Formula & Space group & Case & lab value & Functional & Remark & Result \\
\hline
CdSn$_2$ZnO$_4$ & No. 99 & - & - & r2SCAN+rVV10 & - & density 6.691 g/cm3; mean NN distance 2.132 angstrom; lattice constant a 3.902 angstrom; lattice parameter c 7.809 angstrom; mean Cd-site bond distance (CN = 4) 2.209 angstrom \\
PdSb$_2$ & No. 15 & - & PdSb2 (pyrite, Pa-3): density 8.625 g/cm³ (298 K) & PBEsol & - & density 7.841 g/cm3; mean NN distance 2.595 angstrom; lattice constant a 7.298 angstrom; unit-cell parameter b 6.760 angstrom; lattice parameter c 6.785 angstrom; β (conventional cell) 117.7 deg \\
CuPt-ordered GaInAs$_2$ & No. 160 & - & - & PBEsol & - & density 5.452 g/cm3; mean NN distance 2.500 angstrom; lattice constant a 4.155 angstrom; lattice parameter c 20.43 angstrom; mean In-site bond distance (CN = 4) 2.600 angstrom \\
GaBSb$_2$ & No. 160 & - & - & PBEsol & - & density 5.869 g/cm3; mean NN distance 2.372 angstrom; lattice constant a 3.990 angstrom; lattice parameter c 19.95 angstrom; mean distance between the Sb site and its first-shell neighbors 2.421 angstrom \\
WMoS$_4$ & No. 187 & - & - & r2SCAN+D3(BJ) & - & density 6.305 g/cm3; mean NN distance 2.403 angstrom; lattice constant a 3.169 angstrom; lattice parameter c 12.36 angstrom; mean Mo-site bond distance (CN = 6) 2.400 angstrom \\
PtAl$_2$ & No. 164 & - & PtAl2 (Fm-3m): density 7.963 g/cm³ (X-ray) & PBEsol & - & density 9.033 g/cm3; mean NN distance 2.602 angstrom; lattice constant a 2.916 angstrom; lattice parameter c 6.215 angstrom; mean Pt-site bond distance (CN = 6) 2.602 angstrom \\
Y$_3$Sc$_2$N$_5$ & No. 166 & - & - & PBE & - & density 5.269 g/cm3; mean NN distance 2.361 angstrom; lattice constant a 3.364 angstrom; mean Y-site bond distance (CN = 6) 2.413 angstrom \\
SnSi$_2$Ge$_3$ & No. 9 & - & - & PBEsol & - & density 4.651 g/cm3; mean NN distance 2.430 angstrom; lattice constant a 6.999 angstrom; unit-cell parameter b 12.14 angstrom; lattice parameter c 6.991 angstrom; β (conventional cell) 109.3 deg \\
Ta$_2$NbN$_3$ & No. 189 & - & - & PBEsol & - & density 12.25 g/cm3; mean NN distance 2.082 angstrom; lattice constant a 5.184 angstrom; lattice parameter c 2.895 angstrom; mean Nb-site bond distance (CN = 3) 2.046 angstrom \\
HfSiO$_4$ & No. 216 & +2% biaxial strain in the (001) plane & unstrained HfSiO4 (tetragonal, I41/amd): density 7 g/cm³ (298 K) & PBE & - & density 3.182 g/cm3; mean NN distance 1.689 angstrom; shortest bond length from Hf to its first coordination sphere 1.943 angstrom; first-shell Hf bond distance (max.) 1.943 angstrom; perpendicular strain ε$_⊥$ along the (001) normal -3.119 % \\
ZrCrMnOs & No. 119 & - & - & PBE & - & density 10.95 g/cm3; mean NN distance 2.675 angstrom; lattice constant a 4.378 angstrom; lattice parameter c 6.147 angstrom; mean Cr-site bond distance (CN = 8) 2.675 angstrom \\
InBN2 & P-6m2 & - & - & r2SCAN+rVV10 & - & density 5.459 g/cm3; mean NN distance 1.898 angstrom; lattice constant a 3.288 angstrom; lattice parameter c 4.992 angstrom; mean In-site bond distance (CN = 3) 1.898 angstrom \\
InTaC$_2$ & No. 186 & - & - & PBEsol & - & density 8.810 g/cm3; mean NN distance 2.053 angstrom; lattice constant a 3.561 angstrom; lattice parameter c 10.98 angstrom; mean Ta-site bond distance (CN = 4) 2.075 angstrom \\
SnGe$_3$O$_8$ & No. 71 & - & - & PBEsol & - & density 6.345 g/cm3; mean NN distance 1.906 angstrom; lattice constant a 5.948 angstrom; unit-cell parameter b 6.345 angstrom; lattice parameter c 6.444 angstrom; mean Sn-site bond distance (CN = 6) 2.029 angstrom \\
Al$_5$As$_3$Sb$_2$ & No. 160 & - & - & PBE & - & density 3.830 g/cm3; mean NN distance 2.525 angstrom; lattice constant a 4.195 angstrom; lattice parameter c 51.47 angstrom; mean Al-site bond distance (CN = 4) 2.572 angstrom \\
Fe$_3$Pt$_2$Mn$_3$ & No. 115 & - & - & PBE & not the ground state & density 10.97 g/cm3; mean NN distance 2.641 angstrom; lattice constant a 3.867 angstrom; lattice parameter c 7.316 angstrom; mean Mn-site bond distance (CN = 12) 2.693 angstrom \\
SrZn2Ag & P4/mmm & - & - & PBEsol & - & density 6.532 g/cm3; mean NN distance 2.827 angstrom; lattice constant a 3.436 angstrom; lattice parameter c 7.024 angstrom; mean Zn-site bond distance (CN = 13) 3.118 angstrom \\
Ga$_2$InBi$_3$ & No. 164 & - & - & PBEsol & - & density 9.238 g/cm3; mean NN distance 3.071 angstrom; lattice constant a 5.454 angstrom; lattice parameter c 6.150 angstrom; mean Ga-site bond distance (CN = 14) 3.492 angstrom \\
LaPdGa3 & I-4m2 & - & - & LDA & - & density 8.098 g/cm3; mean NN distance 2.641 angstrom; lattice constant a 4.229 angstrom; lattice parameter c 10.42 angstrom; mean Pd-site bond distance (CN = 4) 2.521 angstrom \\
Mn$_6$IrPd & No. 187 & - & - & PBE & doubtful & density 11.03 g/cm3; mean NN distance 2.437 angstrom; lattice constant a 5.200 angstrom; lattice parameter c 4.039 angstrom; mean Pd-site bond distance (CN = 12) 2.598 angstrom \\
CSiO$_4$ & No. 44 & - & - & r2SCAN & - & density 2.340 g/cm3; mean NN distance 1.428 angstrom; lattice constant a 4.814 angstrom; unit-cell parameter b 7.538 angstrom; lattice parameter c 8.143 angstrom; mean C-site bond distance (CN = 4) 1.374 angstrom \\
CdZnTe$_2$ & No. 166 & - & - & PBE & - & density 6.824 g/cm3; mean NN distance 2.941 angstrom; lattice constant a 4.189 angstrom; lattice parameter c 20.80 angstrom; mean Cd-site bond distance (CN = 6) 3.051 angstrom \\
CsCl-type CsI & Pm-3m & - & density 4.51 g/cm³ (298 K, unactivated), a = 4.562 Å (CsCl structure, x-ray diffraction) & PBEsol & - & density 4.715 g/cm3; mean NN distance 3.902 angstrom; lattice constant a 4.506 angstrom; mean Cs-site bond distance (CN = 8) 3.902 angstrom \\
TiO$_2$ & No. 181 & - & TiO2 (tetragonal): density 4.23 g/cm³ (298 K) & PBEsol & - & density 2.240 g/cm3; mean NN distance 1.810 angstrom; lattice constant a 5.715 angstrom; lattice parameter c 6.279 angstrom; mean Ti-site bond distance (CN = 4) 1.810 angstrom \\